Calculated properties

Ba2YGaTe5 (Cmc21), electrons
functional: r²SCAN+SOC
remark: The undoped crystal's own electrons and holes change the coefficient by 10 μV/K or more up to 10¹⁸ per cm³ at 600 K and up to 10¹⁹ at 900 K, and the second set's often at heavier doping and lower temperature too. Those values hang on the gap, and on giving electrons and holes the same relaxation time. r2SCAN usually makes a gap too narrow. HSE06 gives these bands a gap of 0.82 eV
highest power factor normalised by the relaxation time at 300 K with a Seebeck coefficient of magnitude no less than 100 microvolts per K: 3.8 ×10¹⁰ W/(m K² s)

Ga2ZnTe4 (I-42m, no. 121), at 600 K
functional: r²SCAN+rVV10
phononic part of the thermal conductivity: 3.0 W/(m K)
lattice thermal conductivity without isotope scattering: 3.0 W/(m K)
lattice thermal conductivity at a grain size of 100 nm: 2.1 W/(m K)
lattice component of thermal diffusivity: 2.2 mm²/s
isochoric heat capacity Cv: 1.37 MJ/(m³ K)
heat-capacity-weighted anharmonic linewidth (% of frequency): 2.2

phi-Al10Mn3
functional: DFT-r2SCAN
average vibrational frequency of the manganese atoms: 231 cm-1
average vibrational frequency of the aluminum atoms: 255 cm-1

AgLa3SiS7 (P63, no. 173)
functional: DFT-r2SCAN
optical dielectric constant: 6.49
ionic dielectric constant: 8.67
index of refraction: 2.55
birefringence magnitude: 0.012
reflectivity below the band gap: 0.190
αel: 42.8 Å³ per formula unit

BiCa2 (I4/mmm, no. 139), n-type carriers
functional: r²SCAN+SOC
remark: The undoped crystal's own electrons and holes change the coefficient by 10 μV/K or more up to 10¹⁹ per cm³ at 300 K, up to 10²⁰ at 600 K and up to 10²⁰ at 900 K, and the second set's often at heavier doping and lower temperature too. Those values hang on the gap, and on giving electrons and holes the same relaxation time. r2SCAN usually makes a gap too narrow. HSE06 gives these bands a gap of 0.44 eV
thermoelectric power at 600 K and a carrier density of 1e+18 cm⁻³: -94 μV/K
thermoelectric power at 600 K and a carrier density of 1e+19 cm⁻³: -104 μV/K
thermoelectric power at 600 K and a carrier density of 1e+20 cm⁻³: -145 μV/K
thermoelectric power at 600 K and a carrier density of 1e+21 cm⁻³: -51 μV/K

SrMn(PO4)2 (P-3)
functional: r²SCAN+U
ω_max: 1163 cm-1
average phonon frequency: 484 cm-1
first-moment Debye temperature: 928 K
maximum phonon gap width Δω_max: 278 cm-1
ZPE: 90.0 meV/atom
heat capacity per unit mass at constant volume and 298 K: 0.590 J g⁻¹ K⁻¹

orthorhombic MgSiN2, n-type carriers
functional: PBEsol on HSE06 bands
maximum phonon energy: 129 meV

CoLaC2 (Cc, no. 9)
functional: HSE06+SOC
300 K thermoelectric power (TEP) without doping: -103 μV/K
600 K thermoelectric power (TEP) without doping: -56 μV/K
900 K thermoelectric power (TEP) without doping: -43 μV/K

In2SiTe (I-42d, no. 122), n-type carriers
functional: HSE06+SOC
thermoelectric power at 300 K and a carrier density of 1e+18 cm⁻³: -167 μV/K
thermoelectric power at 300 K and a carrier density of 1e+19 cm⁻³: -55 μV/K
thermoelectric power at 300 K and a carrier density of 1e+20 cm⁻³: -81 μV/K

Ca3As2 (P-3m1, no. 164)
functional: r²SCAN+rVV10
remark: without LO-TO splitting
maximum zone-center phonon frequency (no LO-TO splitting): 231 cm-1

ordered Mg0.5Hg0.5O (C2/c, no. 15)
functional: DFT-r2SCAN
maximum polar-mode LO frequency ωLO: 702 cm-1

layered RhLiO2, n-type carriers
functional: HSE06+SOC
(PF/τ)_max (300 K): 28 ×10¹⁰ W/(m K² s)
(PF/τ)_max (600 K): 66 ×10¹⁰ W/(m K² s)
(PF/τ)_max (900 K): 92 ×10¹⁰ W/(m K² s)

AlPO4 (P21), holes
functional: r²SCAN+SOC
thermoelectric power at 900 K and a carrier density of 1e+18 cm⁻³: 826 μV/K
thermoelectric power at 900 K and a carrier density of 1e+19 cm⁻³: 628 μV/K
thermoelectric power at 900 K and a carrier density of 1e+20 cm⁻³: 430 μV/K
thermoelectric power at 900 K and a carrier density of 1e+21 cm⁻³: 233 μV/K

ZnHg2S3 (Cmc21, no. 36)
functional: r²SCAN+SOC
remark: The undoped crystal's own electrons and holes change the coefficient by 10 μV/K or more up to 10¹⁸ per cm³ at 600 K and up to 10¹⁹ at 900 K, and the second set's often at heavier doping and lower temperature too. Those values, of which some even have their sign reversed, hang on the gap, and on giving electrons and holes the same relaxation time. r2SCAN usually makes a gap too narrow. HSE06 gives these bands a gap of 1.25 eV
intrinsic carrier conc. (T = 600 K): 3.5e+16 cm^-3
intrinsic carrier conc. (T = 900 K): 5.5e+17 cm^-3

hexagonal elpasolite AlNaCs2F6 (R-3m, no. 166), at 300 K
functional: DFT-r2SCAN
lattice thermal conductivity (κl) along [100]: 1.4 W/(m K)
lattice thermal conductivity κl in the b direction: 1.4 W/(m K)
κph ∥ c: 1.2 W/(m K)

TiFe2Ba3O9 (P63mc, no. 186)
functional: r²SCAN+U
square root of the per-axis mean-square displacement (MSD) of Ba at 298 K: 0.075 Å
square root of the per-axis mean-square displacement (MSD) of Fe at 298 K: 0.064 Å
square root of the per-axis mean-square displacement (MSD) of Ti at 298 K: 0.061 Å
square root of the per-axis mean-square displacement (MSD) of O at 298 K: 0.081 Å

Ag4GeP10 (R3m, no. 160)
functional: DFT-r2SCAN
square root of the per-axis mean-square displacement (MSD) of Ag at 0 K: 0.044 Å
square root of the per-axis mean-square displacement (MSD) of Ge at 0 K: 0.046 Å
square root of the per-axis mean-square displacement (MSD) of P at 0 K: 0.049 Å

Al2Ca3P4 (C2/c, no. 15)
functional: DFT-r2SCAN
static k value: 16.6

IrS2 (Pnma, no. 62), at 300 K
functional: DFT-r2SCAN
phonon frequency below which 50% of the heat is carried for a grain size of 100 nm: 100 cm-1
phonon frequency below which 90% of the heat is carried for a grain size of 100 nm: 160 cm-1

In2Zn5S8 (I-4m2, no. 119)
functional: DFT-r2SCAN
frequency ω of the strongest infrared-active mode: 249 cm-1
integrated IR intensity (strongest peak): 1473 km/mol
total intensity of the IR-active modes: 4162 km/mol
maximum polar-mode LO frequency ωLO: 354 cm-1

AuLa2As2O (C2/m, no. 12)
functional: HSE06+SOC
300 K thermoelectric power (TEP) without doping: -122 μV/K
600 K thermoelectric power (TEP) without doping: -45 μV/K
900 K thermoelectric power (TEP) without doping: -13 μV/K

Bi2TbO4Cl (P4/mmm, no. 123)
functional: DFT-r2SCAN
remark: without LO-TO splitting
maximum zone-center phonon frequency (no LO-TO splitting): 549 cm-1

BaSr3O4 (Cmmm), electrons
functional: HSE06+SOC
(PF/τ)_max (300 K): 9.0 ×10¹⁰ W/(m K² s)
(PF/τ)_max (600 K): 28 ×10¹⁰ W/(m K² s)
(PF/τ)_max (900 K): 53 ×10¹⁰ W/(m K² s)

Be2TeS (I-42d)
functional: DFT-r2SCAN
ω_max: 593 cm-1
average phonon frequency: 333 cm-1
first-moment Debye temperature: 639 K
maximum phonon gap width Δω_max: 125 cm-1
ZPE: 61.9 meV/atom
heat capacity per unit mass at constant volume and 298 K: 0.442 J g⁻¹ K⁻¹